First-principles data

crystal, space group, system, functional, remark, substitution energy E_sub [eV]
Co3Si, P63/mmc, "V substituting for Si, 1 in 6", DFT-PBEsol, -, 0.74
C3Hf2OZr2, No. 166, "N on the O site, site fraction 1/4", DFT-HSE06, doubtful: it includes the strain energy of another functional's geometry, 1.34
Mo3Te4, No. 148, "S on the Te site (3-fold site), site fraction 1/16", SevenNet-l3i5 (machine-learned potential), -, -0.83
hexagonal PtSn, -, "Cu on the Sn site, site fraction 1/16", PET-OMat-S (machine-learned potential), -, 1.38
NiPt7Si8, No. 6, "Fe on the Pt site (site 7 of 7), site fraction 1/14", DFT-HSE06, -, 1.62
Ba2LaRuO6, P-1, "Zr substituting for La, 1 in 4", DFT-PBEsol, not the ground state, -1.37
AgGaHg2Te4, No. 121, "Tl on the Hg site, site fraction 1/8", DFT-r2SCAN, -, 0.45
Y6Si2SbTe3, P-1, "Ge substituting for Si, 1 in 6", DFT-r2SCAN, -, -0.45
AlNb6Pt, No. 200, "Zn on the Al site, site fraction 1/4", DFT-r2SCAN, -, 0.73
Cr5S8, C2/m, "P substituting for S (site 2 of 3), 1 in 16", DFT-HSE06, not the ground state, 1.98
GaPd4Sn3Y2, No. 21, "Pt on the Pd site (site 2 of 3), site fraction 1/12", DFT-PBEsol, -, -0.04
germanium disulfide, No. 137, "Sc on the Ge site, site fraction 1/8", MACE-MPA-0 (machine-learned potential), doubtful: it includes the strain energy of another functional's geometry, -2.83
MgPdRhZn, No. 216, "Cd on the Mg site, site fraction 1/8", rev-vdW-DF2, doubtful: it includes the strain energy of another functional's geometry, 0.52
magnesium orthovanadate, No. 64, "Pt on the vanadium site, site fraction 1/4", DFT-HSE06, -, 11.19
pyrite-type iridium oxide, -, "F on the O site, site fraction 1/16", vdW-DF-C09, doubtful: it includes the strain energy of another functional's geometry, 0.43
Sn2GeSi9, Pmm2, "P substituting for Si (site 4 of 9), 1 in 36", DFT-HSE06, doubtful: it includes the strain energy of another functional's geometry, 0.47
As3In5S3, No. 6, "Sn on the In site (next to 4 As), site fraction 1/15", r2SCAN+D3(BJ), doubtful: it includes the strain energy of another functional's geometry, 1.30
Ag2Ga5Mg, No. 55, "Si on the Ga site (site 2 of 3), site fraction 1/20", DFT-HSE06, -, 0.78
chalcopyrite copper aluminum disulfide, -, "As on the Cu site, site fraction 1/10", DFT-HSE06, -, 3.33
In2AlAs3, P63mc, "Cd substituting for In (site 1 of 2), 1 in 16", DFT-PBEsol, -, 0.69
rhombohedral CuO2Sc, -, "Rh on the Sc site, site fraction 1/7", WC, doubtful: it includes the strain energy of another functional's geometry, 7.29
HfMoN3Zr, No. 187, "Ti on the Zr site (site 1 of 2), site fraction 1/8", PET-MAD-S 1.6 (machine-learned potential), -, 0.11
GeNiPd, No. 129, "As on the Ni site, site fraction 1/8", DFT-r2SCAN, -, 3.38
CoHfNbSi2, No. 12, "Ge on the Si site (next to 3 Co, 4 Hf, 1 Nb and 1 Si), site fraction 1/12", MS1, doubtful: it includes the strain energy of another functional's geometry, 0.38
AlF5Tl2, No. 63, "In on the Tl site, site fraction 1/8", DFT-r2SCAN, -, 0.44
Sn5Te6, C2/m, "I substituting for Te (site 1 of 2), 1 in 18", DFT-r2SCAN, -, -0.63
SnV3, No. 123, "As on the Sn site, site fraction 1/8", DFT-r2SCAN, -, -1.13
Sn5Ge11, Pm, "Si substituting for Sn (site 5 of 5), 1 in 10", r2SCAN+D3(BJ), -, -0.14
S6Se2VW3, No. 44, "P on the S site (next to 3 W), site fraction 1/12", HSE06+D3(BJ), doubtful: it includes the strain energy of another functional's geometry, 2.27
3R-indium monoselenide, -, "Sr on the In site (site 1 of 2), site fraction 1/14", r2SCAN+D3(BJ), doubtful: it includes the strain energy of another functional's geometry, -1.46
AsNb4P3, No. 6, "Ge on the As site (site 2 of 2), site fraction 1/4", MACE-MPA-0 (machine-learned potential), -, 0.83
C40 niobium digermanide, -, "W on the Nb site, site fraction 1/9", DFT-r2SCAN, -, 1.54